| Crystal | System | Method | Remark | ΔBE(F 1s) vs. F bonded to Mo in MoF6(g) [eV] |
|---|---|---|---|---|
| HfO2(-111) (monoclinic, fluorinated, F coverage 18.3 nm⁻²) | F atom (bonded to Mo, and to Hf of the surface) of intact adsorbed MoF6, adsorbed at a surface density of 0.76 × 10¹⁴ per cm² | PBEsol ΔSCF on r²SCAN+rVV10 geometries | not checked against measurements; the surface is metastable, as it has a lower form; a bond of the surface opens | -0.07 |